Q: What does PBEsol give for Ba<sub>3</sub>RuSb<sub>2</sub>O<sub>6</sub> (P-3m1)?
A: The formation energy per atom is -1.73 eV per atom.

Task: estimate the SevenNet-l3i5 (machine-learned potential) result for Ru<sub>4</sub>NiRh<sub>3</sub>Co<sub>6</sub> (Pm).
Answer: formation energy per atom 0.12 eV per atom

Task: estimate the r2SCAN result for LiCuAl2Se2S2 (C2).
Answer: formation energy per atom -1.12 eV per atom

Task: estimate the SCAN+rVV10 result for MnTiZr<sub>6</sub> (P-6m2) (remark: doubtful: it includes the strain energy of another functional's geometry).
Answer: formation energy per atom 0.02 eV per atom

Task: estimate the PBEsol result for Ga<sub>4</sub>Al<sub>3</sub>InAs<sub>6</sub>Sb<sub>2</sub> (Cm).
Answer: formation energy per atom -0.25 eV per atom

Q: What does SCAN give for HgZn<sub>4</sub>S<sub>3</sub>Se<sub>2</sub> (Imm2) (remark: doubtful: it includes the strain energy of another functional's geometry)?
A: The formation energy per atom is -0.72 eV per atom.

Task: estimate the PBEsol result for MoRu (R-3m).
Answer: formation energy per atom 0.13 eV per atom

Experiment gives K2O (anti-fluorite, Fm-3m) a formation enthalpy of -86.4 kcal/mol, or -1.25 eV/atom (298 K).
Q: What does SevenNet-l3i5 (machine-learned potential) give for K<sub>2</sub>O (P4<sub>2</sub>/mnm)?
A: The formation energy per atom is -1.02 eV per atom.

Q: What does PBEsol give for WTiO<sub>4</sub> (I4<sub>1</sub>md)?
A: The formation energy per atom is -2.52 eV per atom.

Task: estimate the BEEF-vdW result for VNb<sub>2</sub>Mn<sub>3</sub> (I4/mmm).
Answer: formation energy per atom -0.17 eV per atom

Task: estimate the HSE06+D3(BJ) result for HfMoS2Te2 (P3m1) (remark: doubtful: it includes the strain energy of another functional's geometry).
Answer: formation energy per atom -0.84 eV per atom

Q: What does r2SCAN+rVV10 give for Hf<sub>4</sub>WSe<sub>8</sub>Te<sub>2</sub> (P3m1)?
A: The formation energy per atom is -1.14 eV per atom.